{"formula": "Si-doped Σ17(530)[001] symmetric tilt grain boundary in bcc Mo", "case": "substitutional at Mo site, 3.46 solute atoms/nm²", "xc": "PBEsol + Landauer transport", "remark": "the same calculation in r2SCAN missed its lab check on pure metals' clean boundaries; may not be converged", "Δγ_GB (specific resistance change from the clean GB) [fΩ m²]": -0.016, "resistance-area product [fΩ m²]": 0.795, "mean electron reflection probability [%]": 49.6, "G/A (Landauer) [×10¹⁵ S/m²]": 0.6241}
{"formula": "interstitial H at the (101)[010] symmetric tilt grain boundary in θ-CuAl2", "case": "4.34 solute atoms per nm²", "xc": "PBEsol + Landauer transport", "remark": "the same calculation in r2SCAN missed its lab check on pure metals' clean boundaries; a lower structure of the clean boundary exists", "Δγ_GB (specific resistance change from the clean GB) [fΩ m²]": 0.257, "resistance-area product [fΩ m²]": 0.896, "mean electron reflection probability [%]": 47.5, "G/A (Landauer) [×10¹⁵ S/m²]": 0.5308}
{"formula": "manganese impurity at the Σ5 (310)[001] symmetric tilt boundary in fcc rhodium", "case": "substitutional at Rh site, 1.09 solute atoms/nm²", "xc": "PBEsol + Landauer transport", "remark": "the same calculation in r2SCAN missed its lab check on pure metals' clean boundaries; what a magnetic solute adds depends strongly on the functional; may not be converged", "Δγ_GB (specific resistance change from the clean GB) [fΩ m²]": -0.013, "resistance-area product [fΩ m²]": 0.531, "mean electron reflection probability [%]": 55.5, "G/A (Landauer) [×10¹⁵ S/m²]": 1.046}
{"formula": "O at the (11-21)[1-100] symmetric tilt grain boundary in hcp Ru", "case": "interstitial, 4.77 solute atoms per nm²", "xc": "PBEsol + Landauer transport", "remark": "the same calculation in r2SCAN missed its lab check on pure metals' clean boundaries; the solute changed the boundary's structure", "Δγ_GB (specific resistance change from the clean GB) [fΩ m²]": 0.336, "resistance-area product [fΩ m²]": 0.734, "mean electron reflection probability [%]": 53.4, "G/A (Landauer) [×10¹⁵ S/m²]": 0.7280}